Ti5NbIr2 (#115), 193Ir nuclear gamma resonance (NGR) spectrum
functional: r2SCAN meta-GGA
isomer shift (IS) at the Ir site relative to Ir metal: 1.97 mm/s

Pt3In (#139)
functional: r2SCAN meta-GGA
⟨V_Bader⟩(Pt): 17.4 Å3
⟨V_Bader⟩(In): 12.9 Å3

Ti3Au4Al2 (#164)
functional: r2SCAN meta-GGA
Ti 3d partial density of states at the Fermi level per eV per Ti atom: 0.89
Au 5d partial density of states at the Fermi level per eV per Au atom: 0.089
Al 3p partial density of states at the Fermi level per eV per Al atom: 0.19

ErCo12B6 (#166)
functional: r2SCAN meta-GGA
volume: 10 Å3/atom